DFT results

| Compound | Space group | Theory | Result |
|---|---|---|---|
| trigonal NaHf₅Ta₃Sb₄S₂₄ | No. 149 | r2SCAN meta-GGA | density 4.86 g/cm³; cohesive energy 4.89 eV/atom |
| triclinic Ti₄Sb₂Se₃S₈ | No. 2 | r²SCAN+rVV10 | density 3.79 g/cm³; energy above competing phases 39 meV/atom; cohesive energy 4.53 eV/atom |